Formula & Space group & Case & Theory & Calculated band gap [eV] \\
\hline
WRhNi$_2$ & I4/mmm, No. 139 & -0.5% equibiaxial strain in (100) & HSE & 0.00 \\
SbNS$_2$F$_6$ & C2/m, No. 12 & - & r2SCAN+D3(BJ) & 2.78 \\
ordered Cs$_2$Zn$_{0.5}$Cd$_{0.5}$SbH & Pm, No. 6 & uniaxial [001] strain of +0.5% & HSE & 1.88 \\
Ba2SnTiO6 & P4/mmm & started as P4/mmm & WC & 2.12 \\
MgGe$_2$Sn$_2$O$_5$ & Cm, No. 8 & - & HISS & 2.60 \\
Pb4SnSe3Te2 & R-3m & - & PBE0 & 1.25 \\
vacancy-ordered double perovskite Rb$_2$SeBr$_6$ & - & uniaxial [111] strain of +2.4%, laterally clamped & DD-r2SCANH & 3.49 \\
ErZrCo2 & Fm-3m & - & HSE & 0.00 \\